crystal  symmetry  system  method  result
BaSrCa<sub>2</sub>Zn  P4/mmm  -  r2SCAN meta-GGA  closest Ca–Zn contact distance 3.01 angstrom; closest Sr–Zn contact distance 3.13 angstrom; closest Ba–Sr contact distance 4.26 angstrom
sodium tellurite (Na<sub>2</sub>TeO<sub>3</sub>)  P2<sub>1</sub>/c  -  r2SCAN meta-GGA  elastic constant C<sub>44</sub> 23.0 GPa; elastic constant C<sub>55</sub> 29.7 GPa; elastic constant C<sub>66</sub> 30.4 GPa; elastic constant C<sub>15</sub> -8.5 GPa; elastic constant C<sub>25</sub> 2.2 GPa; elastic constant C<sub>35</sub> -5.7 GPa
Bi6SbO12  R-3  -  r2SCAN meta-GGA  R at λ = 450 nm 19 %; R at λ = 550 nm 17 %; R at λ = 633 nm 15 %; R at λ = 650 nm 15 %
BaMg<sub>2</sub>Ir<sub>2</sub>  I4/mmm  -  r2SCAN meta-GGA  minimum Ir–Ir interatomic distance 2.45 angstrom; closest Mg–Ir contact distance 2.72 angstrom; closest Ba–Ir contact distance 3.39 angstrom
C<sub>7</sub>H<sub>9</sub>NOS  P2<sub>1</sub>/c  -  r2SCAN+rVV10 shifted to the HSE06 gap  long-wavelength limit of the optical refractive index n<sub>∞</sub> 1.76; electronic contribution to the dielectric constant 3.08; RI at 589 nm 1.80; Δn (long-wavelength limit) 0.154; Δn(589 nm) 0.170; Abbe value 26
K3Gd(BO3)2  Pnnm  -  r2SCAN meta-GGA  closest B–O contact distance 1.38 angstrom; closest Gd–O contact distance 2.29 angstrom; closest K–O contact distance 2.73 angstrom
Mg<sub>2</sub>Ni<sub>5</sub>B<sub>2</sub>As  P4/mbm  -  r2SCAN meta-GGA  occupation n_3d per Ni atom 8.9; band center ε_3d − E<sub>F</sub> of occupied Ni states -2.51 eV; occupation n_2p per B atom 2.9; band center ε_2p − E<sub>F</sub> of occupied B states -4.64 eV; occupation n_4s per As atom 1.7; band center ε_4s − E<sub>F</sub> of occupied As states -12.25 eV
La<sub>6</sub>In<sub>2</sub>NF  Fm-3m  -  r2SCAN+rVV10  principal component of the electric field gradient at the fluorine site 0.00 ×10²¹ V/m²
FeAl<sub>2</sub>  Pnma  -  r2SCAN meta-GGA  Fe 3d PDOS at E<sub>F</sub> (states/eV/Fe atom) 0.79; Al 3p PDOS at E<sub>F</sub> (states/eV/Al atom) 0.15
Ni<sub>2</sub>RhZn  Cmmm  -  r2SCAN meta-GGA  minimum Ni–Ni interatomic distance 2.56 angstrom; closest Rh–Zn contact distance 2.56 angstrom
Na<sub>3</sub>Cu<sub>2</sub>SbO<sub>6</sub>  C2/m  -  HSE06 hybrid DFT  calculated direct gap E<sub>g</sub>^dir 3.97 eV; calculated energy gap including spin-orbit interaction 3.88 eV
La<sub>5</sub>NbN<sub>6</sub>  C2/m  -  r2SCAN meta-GGA  principal component of the electric field gradient at the niobium site 4.15 ×10²¹ V/m²; Nb-site field-gradient asymmetry parameter 0.14; absolute value of eQV_zz/h at the niobium nucleus 32.1 MHz; highest ν<sub>NQR</sub>(Nb) 5.34 MHz
NiRhCuAl  F-43m  -  r2SCAN meta-GGA  shear modulus μ 76.8 GPa; E 204 GPa; Poisson's ratio 0.33; density 8.60 g/cc; bulk modulus −V(∂P/∂V) 200 GPa; universal elastic anisotropy (A<sub>U</sub>) 1.7
Co<sub>2</sub>RhSi<sub>2</sub>  P4/mbm  -  r2SCAN meta-GGA  L* 69; colour parameter a* 2; colour coordinate b* 2; C* 3
La<sub>2</sub>Zn<sub>3</sub>Si  Fmmm  -  r2SCAN meta-GGA  principal component of the electric field gradient at the silicon site -0.72 ×10²¹ V/m²; Si-site field-gradient asymmetry parameter 0.29
Rb3Np2PuS6  C2/m  -  r2SCAN+rVV10  electron effective mass for density of states calculations 6.6 m₀; effective density of states in the conduction band at room temperature 4.2e+20 per cm³; energy separation to the next conduction band of the same spin 0.00 eV; energy of the opposite-spin conduction band minimum above the CBM 0.59 eV; hole mass 2.3 m₀; hole density-of-states effective mass 3.1 m₀
lithium rhodate(IV) (Li<sub>2</sub>RhO<sub>3</sub>)  Fddd  -  r2SCAN meta-GGA  site-projected magnetic moment of Rh 0.54 μ_B
BaSn<sub>4</sub>  I4/mmm  -  r2SCAN meta-GGA  average Ba Bader charge 1.31 e; average Sn Bader charge -0.33 e
ScRuGa  P-62m  -  r2SCAN meta-GGA  absolute value of eQV_zz/h at the gallium nucleus 28.5 MHz; highest ν<sub>NQR</sub>(Ga) 14.7 MHz
Mg<sub>3</sub>Pt<sub>2</sub>Sn<sub>2</sub>  P6<sub>3</sub>/mmc  -  r2SCAN meta-GGA  resistivity–mean free path product along the worst axis 27.1 ×10⁻¹⁶ Ω m²
ScIrGa2  Cmcm  -  r2SCAN meta-GGA  shear modulus μ 38.4 GPa; E 105 GPa; Poisson's ratio 0.37; density 9.35 g/cc; bulk modulus −V(∂P/∂V) 125 GPa; universal elastic anisotropy (A<sub>U</sub>) 3.0
YNi<sub>2</sub>Al  Pmmn  -  r2SCAN meta-GGA  Y 4d PDOS at E<sub>F</sub> (states/eV/Y atom) 0.61; Ni 3d PDOS at E<sub>F</sub> (states/eV/Ni atom) 0.48; Al 3p PDOS at E<sub>F</sub> (states/eV/Al atom) 0.49
BaAuSn2  Cmcm  119Sn Mössbauer spectrum  r2SCAN meta-GGA  δ(Sn) relative to CaSnO<sub>3</sub> or SnO<sub>2</sub> 2.27 mm/s; quadrupole splitting ΔE<sub>Q</sub> of Sn -0.59 mm/s; principal component of the electric field gradient at the tin site 7.16 ×10²¹ V/m²; Sn-site field-gradient asymmetry parameter 0.10
Ra4PbS5  I4  -  HSE06 hybrid DFT  calculated energy band gap 3.23 eV
Na<sub>2</sub>TbWO<sub>4</sub>(PO<sub>4</sub>)  Ibca  -  r2SCAN meta-GGA  mean Bader basin volume V<sub>Bader</sub> of Na 9.9 Å³; mean Bader basin volume V<sub>Bader</sub> of Tb 13.0 Å³; mean Bader basin volume V<sub>Bader</sub> of W 11.8 Å³; mean Bader basin volume V<sub>Bader</sub> of P 2.7 Å³; mean Bader basin volume V<sub>Bader</sub> of O 17.5 Å³
ErPdP  Pnma  -  r2SCAN meta-GGA  imaginary dielectric function ε<sub>2</sub> (interband only) at 3 eV 16; imaginary dielectric function ε<sub>2</sub> (interband only) at 5 eV 8.3
Ba2Ag5Ga5  Amm2  -  r2SCAN meta-GGA  compression modulus 57 GPa
La<sub>2</sub>Cu<sub>3</sub>Au  Fmmm  -  r2SCAN meta-GGA  imaginary dielectric function ε<sub>2</sub> (interband only) at 0.5 eV 53; imaginary dielectric function ε<sub>2</sub> (interband only) at 0.75 eV 49; imaginary dielectric function ε<sub>2</sub> (interband only) at 1 eV 48; imaginary dielectric function ε<sub>2</sub> (interband only) at 1.25 eV 40; imaginary dielectric function ε<sub>2</sub> (interband only) at 1.5 eV 19; imaginary dielectric function ε<sub>2</sub> (interband only) at 2 eV 6.0
ScHf2ZnN  P4/mmm  -  r2SCAN meta-GGA  volume 16.6 Å³ per atom
Ba<sub>4</sub>CaSn<sub>3</sub>O<sub>12</sub>  Im-3m  -  r2SCAN meta-GGA  calculated energy band gap 0.00 eV
Sr2Pt3AgGa4  P-4m2  -  r2SCAN meta-GGA  occupation n_4p per Ga atom 2.3; band center ε_4p − E<sub>F</sub> of occupied Ga states -3.11 eV
LaY3Ru  P-1  -  r2SCAN meta-GGA  occupation n_4d per Ru atom 7.5; band center ε_4d − E<sub>F</sub> of occupied Ru states -2.32 eV